Simulation summary

* clean C54-TiSi2(001), surface Ti atom (bonded to 8 Si, and to C and Ru of the adsorbate; level with the adsorbate-free surface's top heavy atom; one of 2 alike) beside intact adsorbed RuCp2, surface coverage 0.64 nm⁻²: r²SCAN on r²SCAN+rVV10 geometries (remark: the thin slab distorts; the surface is metastable, as it has a lower form; partly dissociated, with a bond stretched by over 18%; a bond of the surface opens) ground-state partial charge on Ti from Bader analysis 1.32 e, Bader charge of Ti with the core hole (hole charge included) 0.91 e, highest minus lowest initial-state Ti 2p3/2 core-level shift (CLS) among like atoms 0.30 eV